{"formula": "Ag2Ti2VO10P", "sg": "P21, #4", "xc": "Boltzmann equation in r2SCAN+rVV10", "off-diagonal share of the phonon thermal conductivity at 300 K (r2SCAN including dispersion interactions) [%]": 44, "κ_L,max/κ_L,min at 300 K (r2SCAN, BTE)": 1.14, "minimum over directions of the lattice thermal conductivity κ_l at 300 K from r2SCAN Boltzmann transport [W/(m·K)]": 1.56, "mean phonon Γ/ω (r2SCAN+vdW, 300 K) [%]": 4.7, "mean κ_lat at T = 300 K obtained by solving the phonon Boltzmann equation with r2SCAN force constants [W/(m·K)]": 1.64}
{"formula": "Cs3AsTe3", "sg": "P21/c, #14", "xc": "Boltzmann equation in r2SCAN+rVV10", "off-diagonal share of the phonon thermal conductivity at 300 K (r2SCAN including dispersion interactions) [%]": 48, "κ_L,max/κ_L,min at 300 K (r2SCAN, BTE)": 1.22, "minimum over directions of the lattice thermal conductivity κ_l at 300 K from r2SCAN Boltzmann transport [W/(m·K)]": 0.22, "mean phonon Γ/ω (r2SCAN+vdW, 300 K) [%]": 5.8, "mean κ_lat at T = 300 K obtained by solving the phonon Boltzmann equation with r2SCAN force constants [W/(m·K)]": 0.24}
{"formula": "Sn2BeZnCs4Te8", "sg": "Cc, #9", "xc": "Boltzmann equation in r2SCAN+rVV10", "off-diagonal share of the phonon thermal conductivity at 300 K (r2SCAN including dispersion interactions) [%]": 42, "κ_L,max/κ_L,min at 300 K (r2SCAN, BTE)": 1.77, "minimum over directions of the lattice thermal conductivity κ_l at 300 K from r2SCAN Boltzmann transport [W/(m·K)]": 0.20, "mean phonon Γ/ω (r2SCAN+vdW, 300 K) [%]": 4.9, "mean κ_lat at T = 300 K obtained by solving the phonon Boltzmann equation with r2SCAN force constants [W/(m·K)]": 0.29}
{"formula": "strontium selenide SrSe3", "sg": "Pca21, #29", "xc": "Boltzmann equation in r2SCAN+rVV10", "off-diagonal share of the phonon thermal conductivity at 300 K (r2SCAN including dispersion interactions) [%]": 38, "κ_L,max/κ_L,min at 300 K (r2SCAN, BTE)": 1.09, "minimum over directions of the lattice thermal conductivity κ_l at 300 K from r2SCAN Boltzmann transport [W/(m·K)]": 0.57, "mean phonon Γ/ω (r2SCAN+vdW, 300 K) [%]": 4.4, "mean κ_lat at T = 300 K obtained by solving the phonon Boltzmann equation with r2SCAN force constants [W/(m·K)]": 0.59}
{"formula": "CdPbSiS4", "sg": "Ama2, #40", "xc": "Boltzmann equation in r2SCAN+rVV10", "off-diagonal share of the phonon thermal conductivity at 300 K (r2SCAN including dispersion interactions) [%]": 26, "κ_L,max/κ_L,min at 300 K (r2SCAN, BTE)": 1.42, "minimum over directions of the lattice thermal conductivity κ_l at 300 K from r2SCAN Boltzmann transport [W/(m·K)]": 0.49, "mean phonon Γ/ω (r2SCAN+vdW, 300 K) [%]": 4.9, "mean κ_lat at T = 300 K obtained by solving the phonon Boltzmann equation with r2SCAN force constants [W/(m·K)]": 0.58}
{"formula": "thallium indium tin telluride Tl2In10Sn3Te19", "sg": "C2, #5", "xc": "Boltzmann equation in r2SCAN+rVV10", "off-diagonal share of the phonon thermal conductivity at 300 K (r2SCAN including dispersion interactions) [%]": 40, "κ_L,max/κ_L,min at 300 K (r2SCAN, BTE)": 1.45, "minimum over directions of the lattice thermal conductivity κ_l at 300 K from r2SCAN Boltzmann transport [W/(m·K)]": 0.22, "mean phonon Γ/ω (r2SCAN+vdW, 300 K) [%]": 2.8, "mean κ_lat at T = 300 K obtained by solving the phonon Boltzmann equation with r2SCAN force constants [W/(m·K)]": 0.25}